Computed values

HSE06 gives As_Si-As_Si in α-quartz silicon(IV) oxide (No. 154) (charge +1, spin 1/2, about C1 symmetry, nucleus: O with 1 Si at 1.65 Å and 1 As at 1.78 Å, 1.78 Å from the atom with the most spin) (remark: this charge is never the stable one) a ¹⁷O Fermi contact term of -61.9 MHz, an anisotropic part b of the ¹⁷O hyperfine interaction (A∥ = a_iso + 2b) of -41.0 MHz, an eQV_zz/h at the ¹⁷O nucleus of -6.50 MHz, an asymmetry parameter η of 0.77, a Voronoi spin population of the atom of 0.225 electrons and a Ns↑ − Ns↓ in the atom's PAW sphere of 0.008 electrons.

DD-PBE0 on HSE06 geometries predicts that La_Hf-V_O in baddeleyite-type hafnium dioxide (charge 0, spin 1/2, on the O site with 3 Hf at a mean 2.08 Å, about C1 symmetry, nucleus: O with 3 Hf at 2.08 to 2.13 Å and 1 La at 3.13 Å, 2.13 Å from the atom with the most spin) has a ¹⁷O Fermi contact term of -7.93 MHz, an anisotropic part b of the ¹⁷O hyperfine interaction (A∥ = a_iso + 2b) of -2.17 MHz, an eQV_zz/h at the ¹⁷O nucleus of -1.14 MHz and a Voronoi spin population of the atom of 0.036 electrons.